Computed values

At the mBEEF level, Ga substituting for Zn in LaIrZn (P31m) (1 in 9) (remark: doubtful: it includes the strain energy of another functional's geometry) shows a ΔE_sub of -0.65 eV. According to r2SCAN+SOC, As substituting for Pd in PdAl (P213) (1 in 16) (remark: doubtful: it includes the strain energy of another functional's geometry) has a ΔE_sub of 2.78 eV. At the AM05 level, Pt_Y in AlB2-type YB2 (1 out of 18) (remark: doubtful: it includes the strain energy of another functional's geometry) shows a ΔE_sub of 1.85 eV. According to PET-OMat-S (machine-learned potential), Pt_Ti in Ti3Sn (Pm-3m) (1 out of 24) has a ΔE_sub of -1.15 eV.